With DD-RSH-CAM+SOC, we obtain for Lu substituting for In in hexagonal InGaO3 [P63/mmc] (1 in 6) a calculated widest gap near the Fermi level of 4.846 eV and a calculated gap between filled and empty levels of 4.846 eV. As measured, undoped InGaO3 (β-Ga2O3 type, C2/m) has a band gap of 3.3 eV (approximate).